Al<sub>5</sub>NiPt<sub>3</sub> (P3m1), Pb atom occupying an Al lattice site (site 4 of 5), 1/20 substitution
functional: PBEsol
substitutional energy: 1.73 eV

Ga<sub>7</sub>N<sub>3</sub>As<sub>4</sub> (R3)
functional: r²SCAN
V/N: 17.0 Å3/atom

WTiP<sub>2</sub> (P-3m1), Mo atom occupying a W lattice site, 1/9 substitution
functional: r²SCAN+SOC
substitutional energy: -0.50 eV

Cu<sub>6</sub>Pt<sub>2</sub>Mn (100) surface (C2/m), 10.5 Å thin film
functional: r²SCAN+rVV10
remark: not the ground state; doubtful: it includes the strain energy of another functional's geometry
surface energy per unit area: 2.19 J/m²

TaNb2Co9 (R-3m), (0001) surface, 6.2 Å film
functional: r²SCAN
remark: doubtful
surface energy per unit area: 2.48 J/m²

Rh<sub>2</sub>YAs<sub>2</sub> (P4/nmm)
functional: PBEsol
remark: without LO-TO splitting
top zone-centre optical mode: 294 1/cm

CdV<sub>2</sub>Br<sub>6</sub>, 2D slab
functional: r²SCAN
electron affinity: 3.21 eV

strontium metavanadate (010) surface (C2/m), 3.6 Å thin film
functional: MS0
computed E<sub>gap</sub>: 2.85 eV

AgCu4F8 (C2/m), neutral Cu vacancy (site 2 of 2), 26-atom cell
functional: PBEsol
remark: doubtful: the average over energy may be far from the value at the Fermi level itself, and can even change the other way
DOS within ~0.4 eV of E<sub>F</sub>: 0.375 states/eV per atom
DOS spin polarization near E<sub>F</sub>: -63.42 %

barium disulfide (010) surface (C2/c), 4.7 Å thin film
functional: PET-OMAD-S (machine-learned potential)
surface energy per unit area: 0.43 J/m²

Mn<sub>4</sub>NbTi<sub>3</sub> (Pmmm), Ta atom occupying a Ti lattice site (14-fold site), 1/12 substitution
functional: r²SCAN
substitutional energy: -0.23 eV

AlCoMn<sub>2</sub> (F-43m), As atom occupying a Co lattice site, 1/8 substitution
functional: SevenNet-l3i5 (machine-learned potential)
substitutional energy: 1.59 eV

TaSr<sub>2</sub>N<sub>3</sub> (C2/c), Se atom occupying a N lattice site (site 1 of 4), 1/12 substitution
functional: HSE06
a-axis lattice constant: 6.158 Å
b lattice parameter: 11.24 Å
c-axis lattice parameter: 13.17 Å
mean dopant–neighbour distance over the 2 closest atoms: 2.579 Å
ΔV/V (per-atom volumes): 6.794 %

VTiC<sub>2</sub> (P6<sub>3</sub>/mmc)
functional: r²SCAN
V/N: 9.5 Å3/atom

SnAlO<sub>3</sub> (P-31m)
functional: r²SCAN
computed minimum direct energy gap: 2.636 eV

PdLaP (11-20) surface (P6<sub>3</sub>/mmc), 8.5 Å thin film
functional: SG4
electron affinity: 3.08 eV

ScGa2AlN4 (Ama2)
functional: PBEsol
reciprocal of the direction-averaged inverse hole effective mass: 2.832 m_0
median optical transition energy: 6.356 eV

Sn3PtS7Se (Cm)
functional: HSE06
computed width of the largest electronic gap close to E<sub>F</sub>: 1.692 eV
computed occupied-unoccupied gap: 1.692 eV

AuCu<sub>2</sub>Ba<sub>4</sub> (C2/m)
functional: r²SCAN
mean nearest-neighbour (NN) distance of gold for a coordination number of 6: 3.114 Å
mean nearest-neighbour (NN) distance of copper for a coordination number of 6: 3.164 Å

CuAg<sub>6</sub>Au<sub>5</sub> (001) surface (Immm), 6.0 Å thin film
functional: HSE06
vacuum work function: 4.46 eV

In2Ti2O7 (C2/m), P substituting for O (2-fold site), 1 in 21
functional: r²SCAN
substitutional energy: 6.90 eV

CeCs<sub>2</sub>I<sub>6</sub> (111) surface (Fm-3m), 13.6 Å thin film
functional: HSEsol
ionization potential (IP): 6.42 eV

chalcopyrite BeSiP<sub>2</sub>
functional: r²SCAN+D4
computed E<sub>gap</sub>: 1.45 eV

SnAg<sub>4</sub>Sb (110) surface (P4/mmm), 10.5 Å thin film
functional: PBEsol
vacuum work function: 4.44 eV

Zn<sub>2</sub>CuTa (P4mm)
functional: r²SCAN
V/N: 14.2 Å3/atom

PdPt<sub>2</sub>RhSc<sub>4</sub> (R-3m), Al atom occupying a Pt lattice site, 1/8 substitution
functional: HSE06
DOS within ~0.4 eV of E<sub>F</sub>: 0.435 states/eV per atom

Hf2Zr2NbN5 (C2), W substituting for Zr (site 1 of 2), 1 in 6
functional: vdW-DF2
DOS within ~0.4 eV of E<sub>F</sub>: 0.330 states/eV per atom

yttrium orthovanadate (Cmcm), Hf atom occupying an Y lattice site, 1/6 substitution
functional: HSE06
computed width of the largest electronic gap close to E<sub>F</sub>: 3.901 eV
computed occupied-unoccupied gap: 0.145 eV
total spin moment per cell: 1 Bohr magnetons
largest on-site spin moment: 0.389 Bohr magnetons
observed: undoped YVO4 (I41/amd): optical gap 4.0 eV (absorption edge, approximate)

MoNb<sub>2</sub>Zr<sub>3</sub>N<sub>6</sub> (P-6m2), W atom occupying a Nb lattice site, 1/8 substitution
functional: r²SCAN
substitutional energy: 2.19 eV

Zn<sub>4</sub>Cu<sub>4</sub>Hf (100) surface (I4/mmm), 8.4 Å thin film
functional: N12
computed E<sub>gap</sub>: 0.00 eV

Co<sub>3</sub>Si (Pm-3m), neutral Co-site vacancy, 32-atom supercell
functional: r²SCAN+rVV10
DOS within ~0.4 eV of E<sub>F</sub>: 0.800 states/eV per atom
DOS spin polarization near E<sub>F</sub>: -45.52 %
total spin moment per cell: 33.52 Bohr magnetons
largest on-site spin moment: 1.628 Bohr magnetons

Bi<sub>4</sub>SnSc<sub>5</sub> (I4/m)
functional: vdW-DF3-opt2
DOS within ~0.2 eV of E<sub>F</sub>: 0.325 states/eV per atom